crystal, symmetry, system, method, remark, E_surf [J/m2]
Ba5Ca, "P4/mmm, No. 123", "(101) facet, t_film = 13.7 Å", vdW-DF-cx, doubtful: it includes the strain energy of another functional's geometry, 0.74
Sc2IrAg, "Fm-3m, No. 225", "(110) facet, t_film = 4.6 Å", HSE12s+SOC, doubtful: it includes the strain energy of another functional's geometry, 1.28
Cu2I3, "Cc, No. 9", "(010) facet, t_film = 12.3 Å", r²SCAN, -, 0.15
CrMn2Si, P4/mmm, "(110) surface, 5.9 Å film", MACE-MPA-0 (machine-learned potential), -, 2.06
EuTiO3Cl, "C2/m, No. 12", "(100) facet, t_film = 9.3 Å", r²SCAN, -, 1.05
La2RuCo3, "P63/mmc, No. 194", "(10-10) facet, t_film = 13.3 Å", r²SCAN, doubtful, 0.29
Ta2W, "I4/mmm, No. 139", "(001) facet, t_film = 19.5 Å", GGA-PBEsol, -, 3.00
CaCu4Zn4, "I4/m, No. 87", "(101) facet, t_film = 7.6 Å", LDA, doubtful: it includes the strain energy of another functional's geometry, 1.36
Zn2In3, P4/mbm, "(100) surface, 7.2 Å film", vdW-DF3-opt2, doubtful: it includes the strain energy of another functional's geometry, 0.54
Pb3SnO6, R-3, "(11-20) surface, 8.9 Å film", MACE-MPA-0 (machine-learned potential), -, 0.64
Mg4Au3In, "R-3m, No. 166", "(10-10) facet, t_film = 5.4 Å", HISS, doubtful: it includes the strain energy of another functional's geometry, 0.78
Hf4AlC2Se, P-6m2, "(11-20) surface, 8.3 Å film", r²SCAN, -, 2.21
Pt2AuTe3, P-3m1, "(0001) surface, 10.2 Å film", optB88-vdW, doubtful: it includes the strain energy of another functional's geometry, 0.36
BaScZn2, "P4/mmm, No. 123", "(110) facet, t_film = 10.0 Å", PET-OMAD-S (machine-learned potential), -, 0.54
Cs2PbF6, "P-3m1, No. 164", "(11-20) facet, t_film = 12.8 Å", PET-MAD-S 1.6 (machine-learned potential), -, 0.34
PtAl4Ge, "P4/mmm, No. 123", "(101) facet, t_film = 13.8 Å", HISS+SOC, doubtful: it includes the strain energy of another functional's geometry, 0.99
YCu4Al2, "I4/mmm, No. 139", "(101) facet, t_film = 4.0 Å", LDA, doubtful: it includes the strain energy of another functional's geometry, 1.77
CdCN2, "R-3m, No. 166", "(11-20) facet, t_film = 12.3 Å", r²SCAN+D3(BJ), -, 0.71
LaMnTiGe2, "I-4m2, No. 119", "(100) facet, t_film = 8.1 Å", r²SCAN, doubtful: it includes the strain energy of another functional's geometry, 1.59
HfTa5W6, "Immm, No. 71", "(001) facet, t_film = 13.7 Å", r²SCAN+SOC, doubtful: it includes the strain energy of another functional's geometry, 3.09
YB6, "Pm-3m, No. 221", "(110) facet, t_film = 14.4 Å", r²SCAN+SOC, doubtful: it includes the strain energy of another functional's geometry, 2.84
CaBe2P2, P-3m1, "(11-20) surface, 9.3 Å film", WC, doubtful: it includes the strain energy of another functional's geometry, 0.99
Ta8Sn, I4/mmm, "(100) surface, 19.6 Å film", r²SCAN, -, 3.09
Fe2Co3Pd3, P3m1, "(11-20) surface, 6.6 Å film", GGA-PBEsol, -, 2.19